Simulation summary

Calculations on RhCl(CO)₂(ads) → RhCl(CO)(ads) + CO(ads) on O-covered Rh(211), initial O coverage 7.5 atoms nm⁻² (periodic surface cell of 1.07 square nanometres) with harmonic transition-state theory on rev-vdW-DF2 (remark: this method missed its lab check on clean surfaces' barriers; the barrier may be too high, as the path starts above the reactants' lowest state; the layer rearranges into a higher form than its reference, and a lower one may exist; may be too fast, as any rise to the separated fragments isn't counted) yield a log₁₀ of the reaction probability per gas-surface collision at 300 °C, without blocking by the layer of 0.0. Calculations on IrCl(CO)₃(ads) → IrCl(CO)₂(ads) + CO(ads) on B-covered Ir(111), initial B coverage 21.3 atoms nm⁻² (periodic surface cell of 1.03 square nanometres) with harmonic transition-state theory on rev-vdW-DF2 (remark: this method missed its lab check on clean surfaces' barriers; the barrier may be too high, as the path starts above the reactants' lowest state; the search may have missed a lower arrangement of the layer; may be too fast, as any rise to the separated fragments isn't counted) yield a log₁₀ of the surface reaction probability per collision from the gas phase at 300 °C of 0.0. Calculations on the reaction Ru(chd)(CO)3* → Ru(chd)(CO)2* + CO* on Ru(10-15) precovered with 1.2 chd per nm² (1.69 nm² cell, chd: 1,3-cyclohexadiene) with harmonic transition-state theory on optB88-vdW//rev-vdW-DF2 (remark: the same calculation in rev-vdW-DF2 missed its lab check on clean surfaces' barriers; may be too fast, as any rise to the separated fragments isn't counted) yield a log₁₀ of the reaction probability per gas-surface collision at 300 °C, without blocking by the layer of 0.0. With harmonic transition-state theory on rev-vdW-DF2, we obtain for Cl loss from adsorbed SiCl₄ to give SiCl₃* and Cl* on the Co/Si termination of CoSi(100) after preadsorption of 3.4 PF₃/nm² (periodic surface cell of 1.17 square nanometres) (remark: this method missed its lab check on clean surfaces' barriers; any barrier to entering the layer is left out; DFT didn't follow the whole path; may be too fast, as any rise to the separated fragments isn't counted) a log₁₀ of the reaction probability per gas-surface collision at 300 °C, without blocking by the layer of -2.7.